Simulation summary

With RPBE//rev-vdW-DF2, we obtain for the reaction Rh(EtCp)(chd)* + O* → Rh(chd)* + cyclo[C(CH2CH3)(O)CHCHCHCH]* on Rh(111) precovered with 7.6 O per nm² (1.57 nm² cell, chd: 1,3-cyclohexadiene) (remark: the layer rearranges into a lower form than its reference; includes a transfer of charge that depends on the cell, and is probably overstated; the layer has a lower arrangement that the search missed; the layer rearranges into a higher form than its reference, and a lower one may exist; the search may have missed a lower arrangement of the layer; the path may rise further; only an estimate, as no saddle converged) an energy barrier measured from the isolated adsorbed reactants of 3.36 eV. Calculations on the reaction Ir(EtCp)* + O* → Ir(cyclo[C(CH2CH2)CHCHCHCH])* + OH* on Ir(100) with r2SCAN+rVV10//rev-vdW-DF2 (remark: the same calculation in rev-vdW-DF2 missed its lab check) yield an energy barrier measured from the isolated adsorbed reactants of 1.08 eV.